Computed values

compound, space group, functional, birefringence Δn, refr. index
ZnLi2S2, "P3m1, trigonal", "r2SCAN, of the electrons alone, at long wavelengths", 0.039, 2.169